{"compound": "AgPd2Sb", "system": "film with its surfaces parallel to the (110) planes, around 9 Å in thickness, indices relative to the ordered structure's axes, outermost Ag exchanged for Au", "method": "mBEEF", "work function [eV]": 4.99}
{"compound": "GaInSSe", "space_group": "P3m1, trigonal", "system": "2D form, N = 2 layers", "method": "r2SCAN+D3(BJ)-ATM", "hole mass (harmonic mean over directions) [m_e]": 3.303}
{"compound": "AlCu5AgPt(11-20) surface", "space_group": "R3m, rhombohedral", "system": "d_slab = 10.4 Å", "method": "DFT-r2SCAN", "density of states within about 0.2 eV of the Fermi level [states/eV per atom]": 0.333}
{"compound": "InNa4Br5(100) surface", "space_group": "I4/m, tetragonal", "system": "d_slab = 4.8 Å", "method": "DFT-r2SCAN", "ionization energy [eV]": 4.65}